We ran DFT-r2SCAN on Pd6La2Sb (C2/m) and found that its avg. Bader charge (La) is 1.58 e, its avg. Bader charge (Pd) is -0.53 e and its avg. Bader charge (Sb) is 0.03 e.
We ran r²SCAN+rVV10 on SnGaRaH (P3m1) and found that its me* in the ab plane is 0.030 m_e and its electron effective mass along [001] is 0.38 m_e.
We ran DFT-r2SCAN on Zn4CuHf (P4/mmm) and found that its real part ε1 of the complex permittivity for 633 nm light is -6.0 and its imaginary relative permittivity (2nk) at 633 nm is 16.
We ran DFT-r2SCAN on Ag4BaGe2 (Cmmm) and found that its shear modulus G is 28.6 GPa, its E-modulus is 75.1 GPa, its Poisson ratio (ν) is 0.31, its ρ is 7.88 g/cm^3, its bulk modulus is 67.4 GPa and its universal anisotropy index A^U is 0.73.
We ran r²SCAN+rVV10 on FePS3 (P-1) and found that its energy above the hull (EAH) is 9 meV/atom, its cohesion energy is 3.96 eV per atom and its ρ is 3.16 g/cm^3. Experimentally, FePS3 (C2/m) has a density of 3.1 g/cm³ (X-ray density, X-ray diffraction).
When Bi4Pd4Ba3 (Immm) is calculated with r²SCAN+rVV10, the reflectance at 450 nm is 38 %, the reflectance at 550 nm is 39 %, the reflectance at 633 nm is 45 % and the reflectance at 650 nm is 45 %.
We ran r²SCAN+rVV10 on TiTl2I4Cl2 (C2/m) and found that its n(Tl 6s) per atom summed over filled states is 2.0, its mean energy of the filled thallium 6s states measured from the valence band edge is -4.08 eV, its n(Tl 6p) per atom summed over filled states is 0.9, its n(Ti 3d) per atom summed over filled states is 2.5, its mean energy of the filled titanium 3d states measured from the valence band edge is -2.76 eV and its n(I 5p) per atom summed over filled states is 5.2.
When AuMg3 (P-3c1) is calculated with DFT-r2SCAN, the real part ε1 of the complex permittivity for 633 nm light is -15 and the imaginary relative permittivity (2nk) at 633 nm is 23.
When MnCsS2 (C2/m) is calculated with r²SCAN+rVV10, the electric field gradient Vzz at Cs is -5.31 ×10²¹ V/m², the (Vxx − Vyy)/Vzz at the Cs site is 0.94, the magnitude of e²qQ/h at the Cs site is 0.440 MHz, the highest zero-field quadrupole resonance frequency of the Cs nuclei is 0.085 MHz, the electric field gradient Vzz at Mn is 0.72 ×10²¹ V/m² and the (Vxx − Vyy)/Vzz at the Mn site is 0.47.
We ran r²SCAN+rVV10 shifted to the HSE06 gap on Tl2SiS3 (P-1) and found that its optical absorption edge at 1 μm⁻¹ (direct transitions only) is 2.88 eV, its computed absorption onset energy minus bandgap is 0.23 eV, its optical absorption edge at 10 μm⁻¹ (direct transitions only) is 3.24 eV, its direct absorption coefficient at 589 nm is 0.00 per μm and its theoretical maximum power conversion efficiency of a 0.5 μm thick solar cell from direct absorption is 5.7 %.
We ran r²SCAN shifted to the HSE06 gap on K2RbH3 (Immm) and found that its optical absorption edge at 1 μm⁻¹ (direct transitions only) is 4.24 eV, its computed absorption onset energy minus bandgap is 0.01 eV, its optical absorption edge at 10 μm⁻¹ (direct transitions only) is 4.38 eV, its direct absorption coefficient at 589 nm is 0.00 per μm and its theoretical maximum power conversion efficiency of a 0.5 μm thick solar cell from direct absorption is 0.0 %.
We ran DFT-r2SCAN on CuY2Si2 (C2/m) and found that its n(Y 4d) per atom summed over filled states is 2.2, its DOS-weighted average of E − EF over occupied Y 4d states is -2.51 eV, its n(Cu 3d) per atom summed over filled states is 9.7, its DOS-weighted average of E − EF over occupied Cu 3d states is -3.77 eV, its n(Si 3p) per atom summed over filled states is 3.1 and its DOS-weighted average of E − EF over occupied Si 3p states is -3.04 eV.
We ran r²SCAN+rVV10 on PuIn2CeSe4 (P2/m) and found that its n-type DOS effective mass is 8.5 m_e, its 300 K effective density of conduction-band states NC is 6.2e+20 per cm³, its energy difference from the first conduction band to the next with the same spin is 0.03 eV, its density-of-states mass md* for holes is 26 m_e, its valence band effective density of states Nv at 300 K is 3.2e+21 per cm³ and its separation of the two highest valence bands in the VBM spin channel is 0.29 eV.
When Ba2CuHfSe5 (Cmc21) is calculated with r²SCAN+rVV10, the DOS-weighted average of E − EF over occupied Se 4p states is -2.30 eV.
When CoScSi3 (Cmmm) is calculated with DFT-r2SCAN, the n(Sc 3d) per atom summed over filled states is 1.9, the DOS-weighted average of E − EF over occupied Sc 3d states is -2.22 eV, the n(Co 3d) per atom summed over filled states is 8.1, the DOS-weighted average of E − EF over occupied Co 3d states is -2.11 eV, the n(Si 3p) per atom summed over filled states is 2.9 and the DOS-weighted average of E − EF over occupied Si 3p states is -3.89 eV.
When Ga7Au4Ca3 (C2/m) is calculated with DFT-r2SCAN, the average Bader volume of Ca is 13.6 Å³, the average Bader volume of Au is 26.9 Å³ and the average Bader volume of Ga is 17.9 Å³.
When NbTa2Ti3C6 (C2/m) is calculated with DFT-r2SCAN, the computed band-gap energy is 0.00 eV.
When LaSO4Cl (P21/c) is calculated with DFT-r2SCAN, the mean atomic volume is 15.7 Å^3/atom.
When AlCu3Ca2Ge4 (P-4m2) is calculated with DFT-r2SCAN, the formation enthalpy is -0.42 eV per atom.
We ran DFT-r2SCAN on Ni4CoMo (C2/m) and found that its magnetisation μ0M is 0.55 T and its spin polarization P at the Fermi energy is -49 %.
When SrY2IrO6 (P21/c) is calculated with DFT-r2SCAN, the n-type DOS effective mass is 11 m_e, the 300 K effective density of conduction-band states NC is 8.7e+20 per cm³, the energy difference from the first conduction band to the next with the same spin is 0.00 eV, the hole effective mass is 10 m_e, the density-of-states mass md* for holes is 8.3 m_e and the valence band effective density of states Nv at 300 K is 6e+20 per cm³.
When CsSCN (Pnma) is calculated with DFT-HSE06, the computed band-gap energy is 5.45 eV.
When Al5Cu2Sr (Immm) is calculated with DFT-r2SCAN, the volume-normalised absorption cross-section of a small spherical particle in water over 400–700 nm is 8.9 μm²/μm³ and the volume-normalised absorption cross-section of a small spherical particle in water over 700–1350 nm is 4.8 μm²/μm³.
When KLaC2O6 (C2/c) is calculated with DFT-r2SCAN, the average Bader volume of K is 19.9 Å³, the average Bader volume of La is 18.4 Å³, the average Bader volume of C is 3.3 Å³ and the average Bader volume of O is 16.5 Å³.
When Cd3Te2Se (Cc) is calculated with r²SCAN+rVV10, the electron effective mass is 0.10 m_e.
When La3NiPt8 (Cm) is calculated with DFT-r2SCAN, the electronic density of states at the Fermi level N(EF) is 0.60 per eV per atom.
When CuRhSb6 (C2/m) is calculated with r²SCAN+rVV10, the n(Sb 5p) per atom summed over filled states is 3.3 and the DOS-weighted average of E − EF over occupied Sb 5p states is -3.44 eV.
When Fe2NbB2 (I4/mmm) is calculated with DFT-r2SCAN, the single-crystal elastic constant C11 is 381 GPa, the single-crystal elastic constant C12 is 264 GPa, the single-crystal elastic constant C13 is 103 GPa, the single-crystal elastic constant C33 is 480 GPa, the single-crystal elastic constant C44 is 168 GPa and the single-crystal elastic constant C66 is 254 GPa.
When Ni15FeV4 (P4/mmm) is calculated with DFT-r2SCAN, the magnetisation μ0M is 0.45 T and the spin polarization P at the Fermi energy is 76 %.
When Ga5CoSc6 (Cmmm) is calculated with DFT-r2SCAN, the formation enthalpy is -0.61 eV per atom.
We ran DFT-r2SCAN on Sc10Ge3Si3 (P-62m) and found that its electronic density of states at the Fermi level N(EF) is 0.56 per eV per atom.
When Y2LaP3 (Immm) is calculated with DFT-HSE06, the computed band-gap energy is 0.00 eV.